Computed values

Task: estimate the PBEsol on rescaled r²SCAN geometries result for (111) cleavage through a layer of substitutional Ag on Cu sites in Cu [Fm-3m] (Ag coverage 9.04 atoms nm⁻² or 1 per 2 primitive 1×1 cells, no net cell charge, cleavage through a 2.06 Å interlayer gap) (remark: not checked against measurements).
Answer: W_sep(with Ag) − W_sep(pure) per Ag atom for rigid cleavage -0.38 eV, σ_max of the rigid traction–separation curve (estimated at the r²SCAN peak position) 20.0 GPa and relative change in maximum cleavage stress with respect to the pristine crystal, estimated at the separation where the r²SCAN traction peaks -15.4 %